First-principles data

## cassiterite (stannic oxide), substitutional iron impurity at the tin site, charge 0, spin 2, about D2h symmetry, nucleus: Sn with 6 O at 2.05 to 2.11 Å, 3.16 Å from the atom with the most spin, mean of 2 alike
DD-PBE0 on HSE06 geometries results
remark: the isotropic part lacks core polarization
a_iso(¹¹⁹Sn): -61.4 MHz
¹¹⁹Sn dipolar hyperfine coupling T (A∥ = a_iso + 2T): -2.64 MHz